DFT results

At the r2SCAN+rVV10 level, calcium cerium nitride (Ca2CeN2) (R-3m) shows a magnetisation of 0.075 T and a spin polarisation at Fermi level of 66 %. At the r2SCAN+rVV10 shifted to the HSE06 gap level, Rb2NaCmBr6 (Fm-3m) shows an onset of direct absorption at 10 per μm of 6.11 eV, a direct absorption at 589 nm of 0.00 per μm and an efficiency of an ideal solar cell 0.5 μm thick by direct absorption of 0.0 %. According to r2SCAN+rVV10, C7H11NO8Sr (P-1) has a distance to the next valence band of 0.01 eV. At the r²SCAN level, Zr6As2S (C2/m) shows a states at the Fermi level per eV per atom of its element (Zr 4d) of 0.94, a states at the Fermi level per eV per atom of its element (As 4s) of 0.018, a states at the Fermi level per eV per atom of its element (As 4p) of 0.077 and a states at the Fermi level per eV per atom of its element (S 3p) of 0.066. At the r2SCAN+U+rVV10 level, indium titanium tin chloride (InTiSnCl6) (C2) shows a mean Bader charge (In) of 0.85 e, a mean Bader charge (Ti) of 1.91 e, a mean Bader charge (Sn) of 1.34 e and a mean Bader charge (Cl) of -0.68 e. According to r²SCAN, Ba2Zr2O5 (P4/mmm) has a reflectance (450 nm) of 13 %, a reflectance (550 nm) of 11 %, a reflectance (633 nm) of 13 % and a reflectance (650 nm) of 13 %. According to r²SCAN, ordered Hf0.5Ti0.5Rh (P4/mmm) has a states at Fermi level with spin-orbit coupling of 0.88 per eV per atom and a cohesive energy with spin-orbit coupling of 6.13 eV/atom. According to HSE06, CdH2P2O7 (C2/c) has a computed band gap of 6.51 eV. According to r2SCAN+rVV10, TlNpS2Cl (P2_1/m) has a volume of 28.9 Å³ per atom. According to r²SCAN, lithium strontium aluminum nitride (LiSrAl3N4) (P-1) has a nearest neighbours (Al–N) of 1.86 Å, a nearest neighbours (Li–N) of 1.98 Å and a nearest neighbours (Sr–N) of 2.64 Å. According to r2SCAN+rVV10, C16H11F3N2O3 (P-1) has an electrons per atom (filled shells, N 2p) of 2.8, a band centre from the valence band top (filled shells, N 2p) of -6.06 eV, an electrons per atom (filled shells, F 2p) of 5.2 and a band centre from the valence band top (filled shells, F 2p) of -6.35 eV. At the r²SCAN level, Ag3GeF7 (Cm) shows a mean Bader charge (Ag) of 0.80 e, a mean Bader charge (Ge) of 2.78 e and a mean Bader charge (F) of -0.74 e. At the r2SCAN+U shifted to the HSE06 gap level, francium cobalt fluoride (Fr2CoF5) (Pmmm) shows an onset of direct absorption at 1 per μm of 4.70 eV, a computed onset above band gap of 0.63 eV, an onset of direct absorption at 10 per μm of 4.75 eV, a direct absorption at 589 nm of 0.00 per μm and an efficiency of an ideal solar cell 0.5 μm thick by direct absorption of 0.0 %. At the r2SCAN+rVV10 level, Cs2PdI2Cl4 (I4/mmm) shows a formation energy of -1.36 eV per atom. According to r²SCAN, Pt5Cu2Al (Pbam) has a states at the Fermi level per eV per atom of its element (Pt 5d) of 0.57, a states at the Fermi level per eV per atom of its element (Cu 3d) of 0.30 and a states at the Fermi level per eV per atom of its element (Al 3p) of 0.27. At the r2SCAN+rVV10 level, cesium strontium cadmium bromide (CsSrCdBr5) (C2/c) shows a nearest neighbours (Cd–Br) of 2.60 Å, a nearest neighbours (Sr–Br) of 2.91 Å and a nearest neighbours (Cs–Br) of 3.47 Å. According to r2SCAN+rVV10, CsHgTe2 (Cccm) has an electrons per atom (filled shells, Cs 5p) of 6.0, a band centre from the Fermi level (filled shells, Cs 5p) of -9.04 eV, an electrons per atom (filled shells, Hg 5d) of 9.9, a band centre from the Fermi level (filled shells, Hg 5d) of -7.31 eV, an electrons per atom (filled shells, Te 5s) of 1.9 and a band centre from the Fermi level (filled shells, Te 5s) of -11.06 eV. According to r²SCAN, NiPd14Zn (Amm2) has a resistivity times mean free path along worst axis of 14.2 ×10⁻¹⁶ Ω m² and a spin polarisation of current of 21 %. At the r²SCAN level, GdPdAl intermetallic (Pnma) (remark: metallic, and in good metals electrons carry most of the heat) shows a bulk over shear modulus of 3.01, a longitudinal sound speed of 4.24 km/s, a transverse sound speed of 2.03 km/s, a mean sound speed of 2.29 km/s, a Debye temperature of 250 K and a minimum lattice thermal conductivity of 0.62 W/(m K). According to r²SCAN, manganese indium titanium selenide (MnInTiSe3) (P2_1/m) has an electron mass (along a) of 0.81 m_e, an electron mass (along b) of 5.5 m_e and an electron mass (normal to the ab plane) of 12 m_e. At the r²SCAN level, DyPtGe2 (Immm) shows an elastic constant (C11) of 203 GPa, an elastic constant (C12) of 62.5 GPa, an elastic constant (C13) of 101 GPa, an elastic constant (C22) of 256 GPa, an elastic constant (C23) of 77.1 GPa and an elastic constant (C33) of 186 GPa. According to r²SCAN, La2Pd4Ga3Bi intermetallic (P-4m2) has a states at Fermi level with spin-orbit coupling of 0.55 per eV per atom. At the r2SCAN+rVV10 level, RaGa2Br6 (R3) shows an electron mass (in the ab plane) of 1.1 m_e and an electron mass (along c) of 3.0 m_e. At the HSE06 level, calcium bismuth titanium oxide (CaBi7Ti6O24) (P1) shows a computed band gap of 0.85 eV. According to r²SCAN, Nb6Mo5Ir intermetallic (Immm) has a nearest neighbours (Nb–Mo) of 2.77 Å and a nearest neighbours (Nb–Ir) of 2.79 Å. According to r²SCAN, YScPt2Ga4 intermetallic (Amm2) has a nearest neighbours (Ga–Ga) of 2.57 Å, a nearest neighbours (Pt–Ga) of 2.58 Å, a nearest neighbours (Sc–Pt) of 2.86 Å and a nearest neighbours (Y–Pt) of 2.86 Å. According to r2SCAN+rVV10 shifted to the HSE06 gap, Rb2PdBr3F (Amm2) has a refractive index at 589 nm (along a) of 1.67, a refractive index at 589 nm (along b) of 2.03 and a refractive index at 589 nm (along c) of 1.89. According to r²SCAN, TaFe4Al3 intermetallic (P4/mmm) has a net magnetic moment of 0.00 μB per atom. According to r2SCAN shifted to the HSE06 gap with spin–orbit coupling, NaBiGe2Cl8 (P-1) has an onset of direct absorption at 1 per μm of 2.88 eV, a computed onset above band gap of 0.26 eV, an onset of direct absorption at 10 per μm of 2.91 eV, a direct absorption at 589 nm of 0.00 per μm and an efficiency of an ideal solar cell 0.5 μm thick by direct absorption of 5.4 %. At the r2SCAN+rVV10 level, cesium lithium lead bromide (Cs2Li2PbBr6) (C2/m) shows an electron mass (at 9° from the normal to the ab plane) of 0.52 m_e, an electron mass (along b) of 0.73 m_e and an electron mass (at 9° from a) of 1.4 m_e. According to r²SCAN, La2Mg6Ag3 intermetallic (P-62m) has a computed band gap of 0.00 eV. At the r²SCAN level, strontium calcium rhodium oxide (Sr2CaRhO6) (Fm-3m) shows a Curie Weiss temperature of -334 K.